First-principles data

| Formula | System | Functional | Remark | Stable charge with the Fermi level at the VBM of In0.5Ga0.5As [e] | Stable charge with the Fermi level at the CBM of In0.5Ga0.5As [e] |
|---|---|---|---|---|---|
| normal As-As bond with 2 extra F atoms near the Al2O3/In0.5Ga0.5As(001) interface with As termination | site in In0.5Ga0.5As, distance to interface 2 = 1.2 Å, lower (001) face with As termination, next to Al2O3 | TASK | one site in one model; shallow levels aren't counted; the passivant doesn't stay bonded at the defect; includes a wider rearrangement of the stack | -1 | -2 |